MgNi2Si2 (I4/mmm), substitutional Ge on the Si site, 1 in 10 by DFT-PBEsol -> substitution energy 0.4 eV
Hf6GaSb2 (P-62m) by optB88-vdW -> density of states within about 0.4 eV of the Fermi level 0.390 states/eV per atom
ordered Cd0.4Hg0.4Zn0.2Te (I-4m2) by DFT-PBEsol -> volume 33 Å³ per atom
Ir2NiO6 (P4_2/mnm) by DFT-PBEsol -> elastic constant C13 182.1 GPa, elastic constant C33 509.3 GPa, elastic constant C44 102.1 GPa, largest spin moment on one atom 0.995 μB, Poisson's ratio (Hill average) 0.340